Computed values

formula; space group; functional; result
rhombohedral Ni2FePdO6; R3, No. 146; r²SCAN+U; elastic stiffness C15 -25.2 GPa
triclinic CsGaUO2(PO4)2; P-1, No. 2; r2SCAN; "absolute value of eQV_zz/h at the gallium nucleus 9.09 MHz; highest ν_NQR(Ga) 4.81 MHz; Vzz(U) 96.0 ×10²¹ V/m²; ηQ(U) 0.06"
Rb4TeS; P4/mmm; r²SCAN+rVV10; "nearest-neighbour bond length d(Rb–S) 3.41 angstrom; nearest-neighbour bond length d(Rb–Te) 3.60 angstrom"
CsRb2IrBr6; Pmmn; r²SCAN+rVV10; "average Bader volume of Cs 38.2 Å^3; average Bader volume of Rb 28.9 Å^3; average Bader volume of Ir 16.4 Å^3; average Bader volume of Br 37.0 Å^3"